{"compound": "C5H6O6U(010)", "space_group": "P21/c, no. 14", "system": "H termination above H, H, HC (out of H3C), O, O (out of CO), half a plane of C, half a plane of C, half a plane of C, C (out of CO), 2 H (out of H3C), 2 O and O, from the bulk band edges", "method": "HSE06", "valence band maximum below the vacuum level [eV]": 8.04}
{"compound": "cesium tetrabromomanganate(II)", "space_group": "Pnma, no. 62", "system": "(100)-oriented surface, Cs termination above Br and Cs, from the bulk band edges", "method": "HSE06", "valence band maximum below the vacuum level [eV]": 5.67}
{"compound": "AgCuIn2S4(101)", "space_group": "I-4, no. 82", "system": "Ag termination above S, from the bulk band edges", "method": "r²SCAN", "valence band maximum below the vacuum level [eV]": 5.34}
{"compound": "GaAlO3(01-12)", "space_group": "R32, no. 155", "system": "2 O termination above GaAl, from the bulk band edges", "method": "r²SCAN", "valence band maximum below the vacuum level [eV]": 7.23}
{"compound": "AlCrSbO6(100)", "space_group": "P42nm, no. 102", "system": "3 O termination above AlCrSb, from the bulk band edges", "method": "HSE06", "valence band maximum below the vacuum level [eV]": 8.88}
{"compound": "RbMgCl3", "space_group": "P63/mmc", "system": "(10-12) surface, ending in half a plane of Cl over Mg, from the bulk band edges", "method": "HSE06", "valence band maximum below the vacuum level [eV]": 8.35}
{"compound": "KNOF2(100)", "space_group": "Pnma, no. 62", "system": "2 F termination above K, from the bulk band edges", "method": "HSE06", "valence band maximum below the vacuum level [eV]": 8.30}
{"compound": "ZnAlAsS(11-20)", "space_group": "R3m, no. 160", "system": "ZnAlAsS termination above ZnAlAsS, from the bulk band edges", "method": "r²SCAN", "valence band maximum below the vacuum level [eV]": 5.62}
{"compound": "Cu2Ga2Te3Se(110)", "space_group": "C2, no. 5", "system": "Cu termination above Te, from the bulk band edges", "method": "r2SCAN+rVV10", "valence band maximum below the vacuum level [eV]": 4.85}
{"compound": "monoclinic scandium oxyfluoride(11-1)", "space_group": "P21/c, no. 14", "system": "F termination above O, from the bulk band edges", "method": "HSE06", "valence band maximum below the vacuum level [eV]": 7.93}
{"compound": "BaSbSe2F(011)", "space_group": "P-1, no. 2", "system": "Ba termination above Se, from the bulk band edges", "method": "r2SCAN+rVV10", "valence band maximum below the vacuum level [eV]": 4.96}
{"compound": "LaCoB3O7", "space_group": "Cmme", "system": "(221) surface, ending in 2 O over B, from the bulk band edges", "method": "r2SCAN+U", "valence band maximum below the vacuum level [eV]": 6.05}
{"compound": "HgCd2SeS2(100)", "space_group": "Cmc21, no. 36", "system": "CdS termination above CdS, from the bulk band edges", "method": "HSE06", "valence band maximum below the vacuum level [eV]": 6.41}
{"compound": "Cs2PdH4(100)", "space_group": "P42/mnm, no. 136", "system": "H termination above Cs2PdH2, from the bulk band edges", "method": "HSE06", "valence band maximum below the vacuum level [eV]": 5.30}
{"compound": "La2N2Se(101)", "space_group": "C2/c, no. 15", "system": "La termination above N2Se, from the bulk band edges", "method": "r²SCAN", "valence band maximum below the vacuum level [eV]": 2.52}
{"compound": "Ba4ZrO6", "space_group": "R-3c", "system": "(10-11) surface, ending in Ba over O, from the bulk band edges", "method": "HSE06", "valence band maximum below the vacuum level [eV]": 4.60}
{"compound": "Cu2MgSnTe4", "space_group": "I-42m", "system": "(110) surface, ending in MgSnTe2 over Cu2Te2, from the bulk band edges", "method": "HSE06", "valence band maximum below the vacuum level [eV]": 5.39}
{"compound": "spinel zinc thiochromite(100)", "space_group": "Fd-3m, no. 227", "system": "half a plane of Zn termination above 2 S, from the bulk band edges", "method": "HSE06", "valence band maximum below the vacuum level [eV]": 6.57}
{"compound": "SrFe3O(PO4)3(100)", "space_group": "P21/m, no. 11", "system": "O termination above 2 O, from the bulk band edges", "method": "r2SCAN+U", "valence band maximum below the vacuum level [eV]": 7.65}
{"compound": "Sr2Ag2NiO2Se2", "space_group": "I4/mmm", "system": "(103) surface, ending in SrAg over Se, from the bulk band edges", "method": "r²SCAN", "valence band maximum below the vacuum level [eV]": 3.81}
{"compound": "CuAu-I In0.5Al0.5As(112)", "system": "As termination above InAl, from the bulk band edges", "method": "r2SCAN+rVV10", "valence band maximum below the vacuum level [eV]": 5.26}
{"compound": "YAB (yttrium aluminum borate)", "system": "(10-11)-oriented surface, O termination above O and Al, from the bulk band edges", "method": "r²SCAN", "valence band maximum below the vacuum level [eV]": 8.01}
{"compound": "ordered Ga0.125Al0.875N(001)", "space_group": "Cm, no. 8", "system": "Al2N2 termination above Al2N2 and Al2N2, from the bulk band edges", "method": "HSE06", "valence band maximum below the vacuum level [eV]": 6.64}
{"compound": "CrThS3(010)", "space_group": "Pnma, no. 62", "system": "half a plane of Cr termination above S, from the bulk band edges", "method": "r²SCAN", "valence band maximum below the vacuum level [eV]": 5.26}